{"formula": "Ta3Ir5", "sg": "Cmmm", "case": "neutral Ta vacancy (next to 10 Ir and 2 Ta), 32-atom cell", "xc": "r²SCAN", "average outward movement of the atoms coordinating the defect site [Å]": -0.025, "maximum host-atom displacement Δr_max [Å]": 0.226}